With r2SCAN, we obtain for LiVF5 (C2/c, #15) a density of 2.97 g/cm^3, an E_hull (compound itself excluded from the hull) of 14 meV atom⁻¹ and a cohesive energy of 4.66 eV atom⁻¹. Calculations on benitoite-type BaSi4O9 with r2SCAN yield a density of 3.80 g/cm^3, an E_hull (compound itself excluded from the hull) of 9 meV atom⁻¹ and a cohesive energy of 6.41 eV atom⁻¹. Calculations on Y2Cu2Se (R-3m) with r²SCAN+D4 yield a density of 6.11 g/cm^3, an E_hull (compound itself excluded from the hull) of 24 meV atom⁻¹ and a N(EF) of 0.56 per eV per atom. With r²SCAN+rVV10, we obtain for MoAlSi (I4mm, #107) a density of 5.88 g/cm^3, an E_hull (compound itself excluded from the hull) of 110 meV atom⁻¹, a cohesive energy of 5.17 eV atom⁻¹ and a N(EF) of 0.67 per eV per atom. With r2SCAN, we obtain for Sc3Ni4Ge4 (Immm) a density of 6.67 g/cm^3, an E_hull (compound itself excluded from the hull) of -22 meV atom⁻¹, a cohesive energy of 4.96 eV atom⁻¹ and a N(EF) of 0.46 per eV per atom. With r²SCAN+U, we obtain for LiMnTiO4 (P4322, #95) a density of 3.89 g/cm^3 and an E_hull (compound itself excluded from the hull) of 25 meV atom⁻¹. With r2SCAN, we obtain for Mg2Ge3O8 (P4332, #212) a density of 4.67 g/cm^3, an E_hull (compound itself excluded from the hull) of 47 meV atom⁻¹ and a cohesive energy of 5.09 eV atom⁻¹. Calculations on AcHgTl (P63mc, #186) with r²SCAN+rVV10 yield a density of 11.65 g/cm^3, an E_hull (compound itself excluded from the hull) of -33 meV atom⁻¹, a cohesive energy of 2.89 eV atom⁻¹ and a N(EF) of 0.06 per eV per atom. With r2SCAN, we obtain for Nb3W2Mo4 (P-3m1, #164) a density of 11.63 g/cm^3, an E_hull (compound itself excluded from the hull) of 9 meV atom⁻¹, a cohesive energy of 6.51 eV atom⁻¹ and a N(EF) of 0.45 per eV per atom. When V4O9 (Pnma) is measured, the density is 3.77 g/cm³ (orthorhombic, X-ray density). Calculations on V4O9 (Pnma, #62) with r²SCAN+U yield a density of 3.82 g/cm^3, an E_hull (compound itself excluded from the hull) of 9 meV atom⁻¹ and a N(EF) of 0.10 per eV per atom. With r2SCAN, we obtain for Pt7InGe2 (I4/mmm, #139) a density of 16.47 g/cm^3, an E_hull (compound itself excluded from the hull) of 4 meV atom⁻¹, a cohesive energy of 5.43 eV atom⁻¹ and a N(EF) of 0.34 per eV per atom. With HSE06, we obtain for ErAgO2 (R-3m, #166) a density of 7.93 g/cm^3 and an E_hull (compound itself excluded from the hull) of -16 meV atom⁻¹. Calculations on InSbSe (Pnma, #62) with r²SCAN+rVV10 yield a density of 5.92 g/cm^3, an E_hull (compound itself excluded from the hull) of -20 meV atom⁻¹ and a cohesive energy of 3.17 eV atom⁻¹. Calculations on Ga2(C8H22N2)(PO4)2F2 (P-1, #2) (spin-paired calculation) with r²SCAN+D4 yield a density of 1.99 g/cm^3. With r2SCAN, we obtain for LiMgGe (C2/c, #15) (spin-paired calculation) a density of 3.31 g/cm^3, a cohesive energy of 2.73 eV atom⁻¹ and a N(EF) of 0.142 per eV per atom. With r²SCAN+rVV10, we obtain for Hg3BeSe4 (P-43m, #215) a density of 7.55 g/cm^3, an E_hull (compound itself excluded from the hull) of 53 meV atom⁻¹ and a cohesive energy of 2.47 eV atom⁻¹. With r2SCAN, we obtain for Zn3BeO4 (I-42m, #121) a density of 5.40 g/cm^3, an E_hull (compound itself excluded from the hull) of 39 meV atom⁻¹ and a cohesive energy of 4.35 eV atom⁻¹. Calculations on SmSbTe (P4/nmm) with r2SCAN yield a density of 7.53 g/cm^3, an E_hull (compound itself excluded from the hull) of -92 meV atom⁻¹ and a N(EF) of 0.18 per eV per atom. Calculations on NaNi2IO6 (R3) with r²SCAN+U yield a density of 5.42 g/cm^3 and an E_hull (compound itself excluded from the hull) of -28 meV atom⁻¹. With r2SCAN, we obtain for Ga2Ge2O7 (P21/c, #14) a density of 4.99 g/cm^3, an E_hull (compound itself excluded from the hull) of 63 meV atom⁻¹ and a cohesive energy of 4.87 eV atom⁻¹. With r²SCAN+rVV10, we obtain for CaLaMg (P4/nmm) a density of 3.32 g/cm^3, an E_hull (compound itself excluded from the hull) of 23 meV atom⁻¹, a cohesive energy of 2.81 eV atom⁻¹ and a N(EF) of 0.79 per eV per atom. Measurements on TlCuS2 (I-42d) find a density of 6.32 g/cm³ (chalcopyrite). With r2SCAN, we obtain for chalcopyrite TlCuS2 a density of 6.19 g/cm^3, an E_hull (compound itself excluded from the hull) of 1 meV atom⁻¹, a cohesive energy of 3.29 eV atom⁻¹ and a N(EF) of 0.02 per eV per atom. Measurements on SrAg2GeS4 (I-42m) find a density of 4.688 g/cm³ (tetragonal, calculated from X-ray cell). With r2SCAN, we obtain for SrAg2GeS4 (I-42m, #121) a density of 4.64 g/cm^3 and a cohesive energy of 3.78 eV atom⁻¹. Calculations on Hf3ZrO8 (I-42m, #121) with r2SCAN yield a density of 9.37 g/cm^3, an E_hull (compound itself excluded from the hull) of 43 meV atom⁻¹ and a cohesive energy of 7.70 eV atom⁻¹.